We ran r2SCAN+U on triclinic Fe₁₀OF₁₉ [P1] and found that its magnetic moment at the O site is 0.23 Bohr magnetons.
When monoclinic PdLiNa₂F₆ [P2₁/c] is calculated with r2SCAN, the magnetic moment at the Pd site is 0.61 Bohr magnetons.
When tetragonal GaPtO₄ [I4₁md] is calculated with r2SCAN, the magnetic moment at the Pt site is 0.30 Bohr magnetons.
When monoclinic Ga₂ZnSr₈ [C2/m] is calculated with r2SCAN, the magnetic moment at the Zn site is -0.17 Bohr magnetons and the magnetic moment at the Ga site is -0.07 Bohr magnetons.
When Sr6NiAg [P-31c] is calculated with r2SCAN, the magnetic moment at the Ni site is -0.20 Bohr magnetons.
We ran r2SCAN+rVV10 on Rb4ScNp3S8 [R-3m] and found that its magnetic moment at the Sc site is 0.06 Bohr magnetons and its magnetic moment at the Np site is 3.63 Bohr magnetons.
When monoclinic PuKP₂S₇ [P2₁/c] is calculated with r2SCAN, the magnetic moment at the Pu site is 4.80 Bohr magnetons.
When CaRuF6 [R-3] is calculated with r2SCAN, the magnetic moment at the Ru site is 1.19 Bohr magnetons.
We ran r2SCAN+U on triclinic NiCu₂Ba₂F₁₂ [P1̄] and found that its magnetic moment at the Cu site is 1.17 Bohr magnetons and its magnetic moment at the Ni site is -1.60 Bohr magnetons.
We ran r2SCAN+rVV10 on monoclinic NpHgK₂S₄ [P2/m] and found that its magnetic moment at the Np site is 2.96 Bohr magnetons.
We ran r2SCAN+U+rVV10 on rhombohedral VTl₃K₃Br₈ [R3̄m] and found that its magnetic moment at the V site is 2.63 Bohr magnetons.
When TlPdPu2S4 [Cmcm] is calculated with r2SCAN, the magnetic moment at the Pd site is -0.32 Bohr magnetons and the magnetic moment at the Pu site is 4.59 Bohr magnetons.
When cubic ordered Sr₀.₇₅Ca₀.₂₅ [Pm3̄m] is calculated with r2SCAN, the magnetic moment at the Sr site is 0.07 Bohr magnetons and the magnetic moment at the Ca site is 0.08 Bohr magnetons.
When monoclinic TiCuTe₂ [P2₁/m] is calculated with r2SCAN, the magnetic moment at the Ti site is 0.90 Bohr magnetons.
We ran r2SCAN on monoclinic Nb₅AmK₄O₁₅ [C2/m] and found that its magnetic moment at the Am site is 6.25 Bohr magnetons.
When Cs3NbCl7 [P4/mbm] is calculated with r2SCAN+rVV10, the magnetic moment at the Nb site is 0.62 Bohr magnetons.
When Zr6CN2 [P-31m] is calculated with r2SCAN, the magnetic moment at the Zr site is 0.10 Bohr magnetons and the magnetic moment at the C site is 0.03 Bohr magnetons.
We ran r2SCAN on tetragonal Al₂ZnCr [P4/mmm] and found that its magnetic moment at the Cr site is 2.99 Bohr magnetons, its magnetic moment at the Zn site is -0.05 Bohr magnetons and its magnetic moment at the Al site is -0.08 Bohr magnetons.
When orthorhombic Ce₄N₂Te₃ [Pnma] is calculated with r2SCAN+rVV10, the magnetic moment at the N site is -0.04 Bohr magnetons.
When orthorhombic PdNi₁₄Fe [Amm2] is calculated with r2SCAN, the magnetic moment at the Fe site is 3.18 Bohr magnetons and the magnetic moment at the Pd site is 0.31 Bohr magnetons.
When VFeAl [I4mm] is calculated with r2SCAN, the magnetic moment at the V site is -0.81 Bohr magnetons and the magnetic moment at the Fe site is 1.76 Bohr magnetons.
When tetragonal IrFeHf₂ [P4/mmm] is calculated with r2SCAN, the magnetic moment at the Hf site is -0.20 Bohr magnetons, the magnetic moment at the Fe site is 1.56 Bohr magnetons and the magnetic moment at the Ir site is 0.25 Bohr magnetons.
We ran r2SCAN on cubic NiFe₄Nb [F4̄3m] and found that its magnetic moment at the Nb site is -0.82 Bohr magnetons, its magnetic moment at the Fe site is 2.47 Bohr magnetons and its magnetic moment at the Ni site is 0.70 Bohr magnetons.
When Li4PaS5 [I4/m] is calculated with r2SCAN, the magnetic moment at the Pa site is -0.04 Bohr magnetons.